Calculated properties

| formula | space group | system | functional | remark | result |
|---|---|---|---|---|---|
| MoWO$_{6}$ | - | 2D form, -0.75% equibiaxial in-plane strain | PBE | doubtful | work function 7.90 eV |
| ScNbO4 | P-4m2 | - | SevenNet-l3i5 (machine-learned potential) | - | volume 10.9 Å³ per atom |
| cubic MoLiCsO$_{4}$ | - | - | PBEsol | - | lattice constant a 8.410 Å; density 3.347 g/cm³; mean distance to the nearest neighbour 2.029 Å |
| WGa$_{3}$Sc$_{3}$O$_{12}$ | No. 146 | - | revTPSS | - | energy of formation -2.54 eV per atom |
| In$_{4}$PAsSb$_{2}$ | No. 156 | - | PBEsol | - | volume 30.6 Å³ per atom |
| Al$_{8}$GaInP$_{10}$ | No. 8 | - | GFN1-xTB (tight binding) | without LO-TO splitting | top optical phonon 404 cm⁻¹ |
| ZnCdSe$_{2}$ | No. 160 | ε$_{biax}$ = +2% in the (0001) plane | LDA | - | energy relative to the unstrained cell 5.920 meV/atom; mean in-plane stress, positive in tension 2.029 GPa |
| ZrSnF$_{6}$ | - | 2D form, +1% equibiaxial in-plane strain | PBE | - | electron affinity 2.08 eV |
| Pb$_{7}$GeO$_{8}$ | No. 8 | ε$_{biax}$ = +1% in the (001) plane | rev-vdW-DF2 | - | longest distance from Ge to its first shell of neighbours 1.949 Å; strain normal to the (001) plane -0.992 % |
| VTaSc$_{2}$O$_{8}$ | No. 82 | - | PBEsol | - | energy of formation -3.07 eV per atom |
| Mo$_{2}$NbTa | No. 10 | - | PBEsol | - | lattice constant a 2.802 Å; lattice constant b 4.456 Å; lattice constant c 5.304 Å; density 11.84 g/cm³; mean distance to the nearest neighbour 2.741 Å; β of the conventional cell 99.52 ° |
| In$_{8}$NiEu$_{2}$ | No. 123 | - | PBE+U | - | net moment 0.00 μB per atom |
| GaIn$_{2}$ScO$_{6}$ | No. 146 | ε$_{biax}$ = -3.6% in the (0001) plane | HSE06 | - | theoretical band gap 3.96 eV |
| TiZrBa$_{2}$O$_{6}$ | No. 25 | - | PBE | - | lattice constant a 4.137 Å; lattice constant b 8.173 Å; lattice constant c 4.218 Å; density 5.934 g/cm³; mean distance to the nearest neighbour 2.150 Å; shortest distance from O to its first shell of neighbours 1.810 Å |
| WSTe | P-3m1 | P-3m1 order with 15% unlike pairs | HSE06 | doubtful: it includes the strain energy of another functional's geometry | energy relative to the P-3m1 order with 10% unlike pairs 9.540 meV/atom |
| Co$_{8}$AlTa$_{2}$Ti | No. 156 | - | PBEsol | - | density of states within about 0.4 eV of the Fermi level 1.246 states/eV per atom; spin polarisation near the Fermi level -12.55 %; largest spin moment on one atom 0.547 μB |
| WMo$_{2}$TiS$_{8}$ | No. 156 | - | LDA | - | density of states within about 0.4 eV of the Fermi level 0.131 states/eV per atom |
| GeSi7C8 | P3m1 | +1.5% uniaxial strain along [0001] | PBE | - | mean transverse strain -0.121 % |
| TiSiO$_{4}$ | No. 65 | ε$_{biax}$ = +1% in the (001) plane | MACE-MPA-0+D3(BJ) (machine-learned potential) | - | lowest optical phonon at the zone centre (negative if imaginary) 179.2 cm⁻¹ |
| Ga$_{8}$SrBa | No. 12 | - | PBE | - | energy of formation -0.42 eV per atom |
| La2NiSiTe6 | P4/mmm | at 5 GPa | PBE | - | density of states within about 0.2 eV of the Fermi level 0.514 states/eV per atom |
| CsRb | P4/mmm | -2.4% biaxial strain in the (001) plane | PBE | without LO-TO splitting | top optical phonon 43 cm⁻¹ |
| Sn3GeSi2N8 | Pm | - | PBE | - | lattice constant a 8.285 Å; lattice constant b 3.203 Å; lattice constant c 8.354 Å; density 5.080 g/cm³; mean distance to the nearest neighbour 1.845 Å; β of the conventional cell 118.3 ° |
| Co$_{2}$MgO$_{3}$ | No. 36 | - | CHGNet 0.3.0 (machine-learned potential) | without LO-TO splitting | top optical phonon 379 cm⁻¹ |